Simulation summary

* amorphous SiO2 with 1.4 free OH per nm², etch step (*O)3SiF + H2O(g) → (*O)2SiF(OH) + *OH (H2O breaking the Si-O back bond), at the Si that starts bonded to F at 1.58, O at 1.63, O at 1.63 and O at 1.65 Å, whose 1.65 Å bond breaks, 1.45 nm² cell: transition-state theory on HSE06-D3(BJ)//r2SCAN+rVV10 (remark: r2SCAN+rVV10 missed its lab check on barriers; a higher saddle may lie on the way; one patch of a glass that a learned potential made; one site of one small amorphous model; the barrier may be largely the molecule's release from another site; the surface is metastable, as it has a lower form) decadic logarithm of the barrier-crossing frequency per vacant site in s⁻¹ from the gas at 1 Torr and 250 °C -3.7, decadic logarithm of the barrier-crossing frequency per vacant site in s⁻¹ from the gas at 1 Torr and 600 °C -1.5, log₁₀[k(25 °C)/s⁻¹] for reaction from the adsorbed complex -9.4, log₁₀[k(250 °C)/s⁻¹] for reaction from the adsorbed complex 0.1, log₁₀[k(600 °C)/s⁻¹] for reaction from the adsorbed complex 5.1
* Ge(111) with a single hydrogen atom chemisorbed on each first-layer germanium atom, etch step (*Ge)GeH2Cl + H2O(g) → *GeH + GeH2Cl(OH)(g) (H2O breaking the last Ge-Ge back bond), 1.25 nm² surface cell: transition-state theory on r2SCAN+rVV10 (remark: this method missed its lab check on barriers) decadic logarithm of the barrier-crossing frequency per vacant site in s⁻¹ from the gas at 1 Torr and 25 °C -21.4, decadic logarithm of the barrier-crossing frequency per vacant site in s⁻¹ from the gas at 1 Torr and 250 °C -11.4, decadic logarithm of the barrier-crossing frequency per vacant site in s⁻¹ from the gas at 1 Torr and 600 °C -6.0, log₁₀[k(25 °C)/s⁻¹] for reaction from the adsorbed complex -15.7, log₁₀[k(250 °C)/s⁻¹] for reaction from the adsorbed complex -4.5
* Si(100)-(2×1), with one H on each dimer atom, etch step (*Si)2(*SiH)SiI + I2(g) → (*Si)(*SiH)SiI2 + *SiI (I2 breaking the Si-Si back bond), 1.18 nm² cell: transition-state theory on rev-vdW-DF2//r2SCAN+rVV10 (remark: r2SCAN+rVV10 missed its lab check on barriers; a lower path may exist) decadic logarithm of the barrier-crossing frequency per vacant site in s⁻¹ from the gas at 1 Torr and 25 °C -16.0, decadic logarithm of the barrier-crossing frequency per vacant site in s⁻¹ from the gas at 1 Torr and 250 °C -8.4, decadic logarithm of the barrier-crossing frequency per vacant site in s⁻¹ from the gas at 1 Torr and 600 °C -4.3, log₁₀[k(25 °C)/s⁻¹] for reaction from the adsorbed complex -12.6, log₁₀[k(250 °C)/s⁻¹] for reaction from the adsorbed complex -1.9, log₁₀[k(600 °C)/s⁻¹] for reaction from the adsorbed complex 3.7
* amorphous Si3N4 with 4.3 NH2 and 4.3 NH per nm², reaction NH2* + H2S → SH* + NH3 (surface group's replacement), 1.16 nm² supercell: transition-state theory on RPBE//r2SCAN+rVV10 (remark: not checked against measurements; a higher saddle may lie on the way; its edge-sharing tetrahedra may be unusually reactive; one patch of a glass that a learned potential made) log10 of the number of barrier crossings per second per free site from the gas at 1 Torr and 100 °C -13.8, log10 of the number of barrier crossings per second per free site from the gas at 1 Torr and 200 °C -10.5, log10 of the number of barrier crossings per second per free site from the gas at 1 Torr and 300 °C -8.4, log10 of the number of barrier crossings per second per free site from the gas at 1 Torr and 400 °C -6.9